Calculated properties

Formula, Space group, System, Method, Remark, Result
ScCuAg, I4mm, -, BEEF-vdW, -, volume 17.5 Å³/atom
Al5PSb4, No. 82, (001) in-plane biaxial strain of -2.4%, LAK, -, calculated band gap 1.58 eV
Zn2LiNaI6, No. 8, -, PET-MAD-S 1.6 (machine-learned potential), -, energy of formation -1.11 eV/atom
W2P, No. 140, -, DFT-PBEsol, -, volume 14.0 Å³/atom
chalcopyrite SnMgAs2, No. 122, -, DFT-r2SCAN, -, calculated band gap 0.98 eV
GaKGe, No. 194, -, SevenNet-0+D3(BJ) (machine-learned potential), -, lowest optical phonon at the zone centre (negative if imaginary) 30.41 cm⁻¹
indium arsenate, No. 82, -, revTPSS, -, calculated band gap 3.23 eV
Cd3PBrI2, No. 6, uniaxially strained by +1.5% along [010], DSH, -, calculated smallest direct gap 2.903 eV
ZnHgMg4O6, No. 164, -, AM05, -, energy of formation -2.10 eV/atom
Ba2Sr2P2O, I4/mmm, -, evGW0@r2SCAN, -, calculated smallest direct gap 1.436 eV
RhBaSiGe2, No. 42, -, MACE-MPA-0 (machine-learned potential), -, highest zone-centre vibration of the computed cell 260.2 cm⁻¹; energy of mixing from BaRhGe3 and BaRhSi3 in the I4mm structure 21.54 meV/atom
PbCl2F, I4/mmm, -, vdW-DF, doubtful: the gap is so narrow that the bands may be inverted, mean electron mass 0.28 m_e
MoTaN, No. 129, -, PBEsol+DMFT, -, largest lasting moment of a d shell in the paramagnet 0.000 μB; largest instantaneous moment of a d shell 1.708 μB; mass enhancement of the quasiparticles 1.050
Rh3AsP, No. 24, (100) in-plane biaxial strain of +2.4%, DFT-r2SCAN, -, calculated band gap 0.00 eV
AlTlMgSeTe3, No. 1, -, DFT-r2SCAN, -, hole mass (harmonic mean over directions) 0.819 m_e
ScSb2Se4Br, C2/m, -, DFT-r2SCAN, -, energy of formation -0.90 eV/atom
Pt3Ca2Sb, No. 166, -, DFT-PBEsol, -, "resistivity times mean free path, ρλ (in the basal plane) 20.97 10⁻¹⁶ Ω m²; resistivity times mean free path, ρλ (along c) 9.249 10⁻¹⁶ Ω m²; Poisson's ratio (Hill average) 0.306; longitudinal speed of sound in a polycrystal 4.232 km/s; transverse speed of sound in a polycrystal 2.239 km/s; elastic Debye temperature 276.7 K"
chi-Co3W, -, (0001) in-plane biaxial strain of -2%, DFT-r2SCAN, without LO-TO splitting, top optical phonon 330 cm-1
AlHfC2, No. 123, -, RPA@r2SCAN, doubtful: it includes the strain energy of another functional's geometry, energy of formation -0.15 eV/atom
MnRu2As, Fm-3m, -, optB86b-vdW+SOC, -, "density of states within about 0.2 eV of the Fermi level 0.643 states/eV per atom; largest spin moment on one atom 3.272 μB; largest orbital moment on one atom, in size 0.037 μB"
TiLi2RbCsSe4, No. 3, -, PET-OMAD-S+D3(BJ) (machine-learned potential), -, shear modulus (Hill average) 13.43 GPa; Young's modulus (Hill average) 33.63 GPa; Poisson's ratio (Hill average) 0.252; longitudinal speed of sound in a polycrystal 3.113 km/s; transverse speed of sound in a polycrystal 1.793 km/s; elastic Debye temperature 199.3 K
BiYSc6O12, No. 148, -, MACE-MPA-0 (machine-learned potential), -, shear modulus (Hill average) 58.27 GPa; Young's modulus (Hill average) 153.6 GPa; elastic constant C11 213.8 GPa; elastic constant C12 98.03 GPa; elastic constant C13 110.0 GPa; elastic constant C33 202.9 GPa
Zn3Zr2Ge, No. 25, -, DFT-r2SCAN, without LO-TO splitting, top optical phonon 274 cm-1
Ga2In2Mg4SrBa, No. 38, -, DFT-HSE06, -, energy of formation -0.35 eV/atom
Al2SSe2, No. 44, -, TASK, -, hole mass (harmonic mean over directions) 1.333 m_e
Al2La2SeS3, No. 6, -, PET-OMat-S (machine-learned potential), doubtful: the cell and its end members may not have kept one structure, energy of mixing from LaAlSe2 and LaAlS2 in the Pmn21 structure 7.279 meV/atom
Ga2Cu2YMg, No. 164, at the lattice parameters of MgYIr2Ga2, rev-vdW-DF2, -, density of states within about 0.2 eV of the Fermi level 0.481 states/eV per atom
Mg2Y3Sn, P-3m1, -, PET-OMAD-S (machine-learned potential), -, shear modulus (Hill average) 24.12 GPa; Young's modulus (Hill average) 62.10 GPa; elastic constant C11 98.37 GPa; elastic constant C12 31.78 GPa; elastic constant C13 17.37 GPa; elastic constant C33 108.2 GPa
antiperovskite Mg3NSb, -, 6 GPa, PBEsol0, -, volume 15.1 Å³/atom
PbSnGe3Si3, No. 6, (001) in-plane biaxial strain of +2%, PET-OMAD-S (machine-learned potential), without LO-TO splitting, top optical phonon 366 cm-1
NiPtFe, No. 107, "biaxially strained by +2.4% in the (110) plane, cell otherwise fixed", SCAN, -, net moment 1.41 μB/atom
Zn3PdY3Si2, No. 189, -, DFT-HSE06, -, density of states within about 0.2 eV of the Fermi level 0.324 states/eV per atom